Calculated properties

We ran r2SCAN meta-GGA on a free-standing 2.95 nm thick (001) film of NbAs [I41md] (20 atomic layers, unlike faces with the top one Nb-terminated, with 8.3 F atoms/nm² adsorbed in an ordered layer on the top face, 300 K, current along the less conductive in-plane <100> axis) (remark: not checked against measurements; for the clean film: magnetic here, unlike the bulk, perhaps spuriously) and found that its ratio to the clean film's ballistic conductance (along the same crystal direction) is 0.804.